{"formula": "tetragonal CsScO2", "sg": "P4/nmm, tetragonal", "xc": "DFT (PBEsol)", "min. optical phonon freq. at Γ (imag. as negative) [cm-1]": 60.49, "mean electronic dielectric constant ε∞": 3.677, "Tr(κL)/3 at 300 K [W m⁻¹ K⁻¹]": 4.021, "lattice contribution to the thermal conductivity normal to the c axis at 300 K [W m⁻¹ K⁻¹]": 5.253, "average lattice thermal conductivity of the isotopically pure crystal at 300 K [W m⁻¹ K⁻¹]": 4.029, "n∞ (orientational average)": 1.917}
{"formula": "monoclinic MgZn4HgO6", "sg": "C2, monoclinic", "xc": "hybrid DFT (HSE06)", "average distance from Mg to its 6 nearest neighbors [Å]": 2.140, "average distance from Zn to its 6 nearest neighbors [Å]": 2.170}
{"formula": "Na2GeBr4", "sg": "Cmmm", "xc": "DFT (r2SCAN)", "theoretical minimum direct band gap [eV]": 3.340}
{"formula": "orthorhombic ZrV3C4", "sg": "Pmmm, orthorhombic", "xc": "PET-OMat-S (machine-learned potential)", "enthalpy of formation [eV atom⁻¹]": -0.5}
{"formula": "orthorhombic Sc4Bi2AsTe", "sg": "Cmmm, orthorhombic", "xc": "DFT-LDA", "DOS near EF (about ±0.4 eV) [states/eV per atom]": 0.379, "E_mix (ref. Sc4Bi3Te and Sc4As3Te, both Cmmm) [meV per atom]": 15.80}
{"formula": "Hf2Ru6B", "sg": "Fm-3m", "case": "on the lattice of Nb2Ru6B", "xc": "rVV10", "theoretical Eg [eV]": 0.0}
{"formula": "tetragonal ordered In0.5Ga0.5As0.5P0.5", "sg": "P-4m2, tetragonal", "xc": "hybrid DFT (HSE06)", "theoretical minimum direct band gap [eV]": 1.169}
{"formula": "CSi2", "sg": "P2/m", "xc": "DFT (r2SCAN)", "volume per atom [Å^3/atom]": 13}